DFT results

clean Si(001)-2×1, band of the twist of SiH2 bonded to C and Ge (mixed with the rock of CH3 bonded to Si; one mode per cell) at the reacting site after the step SiH3CH3(g) → SiH2CH3* + H* (at the two atoms of one dimer (bare Si and bare Ge)), 2.4 nm² cell by DFT-PBEsol (remark: not checked against measurements; the product may have lower forms; rough, from few k-points) => integrated IR absorption intensity per cell, summed over both in-plane polarisations 60 km/mol
amorphous SiO2 with 4.1 OH per nm², band of the antisymmetric deformation of CH3 bonded to O (4 modes per cell) at the reacting site after the step O-H* + Si(nPr)(OMe)3 → O-Si(nPr)(OMe)2* + MeOH, 1.5 nm² cell by DFT-PBEsol (remark: not checked against measurements; one small patch, and a learned potential made the glass; the product may have lower forms; rough, from few k-points) => integrated IR absorption intensity per cell, summed over both in-plane polarisations 25 km/mol